DFT results

Crystal, System, Method, Remark, Result
"Mo(CO)6 adsorbed on bare θ-TaN(0001), ending in Ta", "coverage 1.12 per nm², intact", r2SCAN+rVV10, "the program warned about an electronic state; partly dissociated, with a bond stretched by over 18%; the surface is metastable, as it has a lower form; at best metastable, as a reacted form is lower in r2SCAN+rVV10", shortest bond from adsorbate Mo to surface Ta 2.69 Å; shortest bond from adsorbate O to surface Ta 2.06 Å; shortest bond from adsorbate C to surface Ta 2.09 Å; largest change in Mo-C bond length on adsorption 0.397 Å; largest change in C-O bond length on adsorption 0.259 Å
non-crystalline Ga-Zn oxide of metal composition Ga:Zn = 1:2, "O vacancy (charge +1; the missing O was bonded to 1 Ga and 2 Zn; nearest metals Zn at 1.7 Å, Ga at 1.9 Å, Zn at 2.5 Å, Zn at 3.4 Å and Zn at 3.4 Å)", r2SCAN, not checked against measurements; a learned potential made the glass; this form is never the stable one in HSE06, "standard deviation of the whole ESR pattern from In, Ga and H hyperfine splittings 20.4 mT; standard deviation of the whole ESR pattern from In, Ga and H hyperfine splittings (without the nucleus that adds most) 0.2 mT; participation ratio of the spin (as a share of a cell of about 160 atoms) 0.053"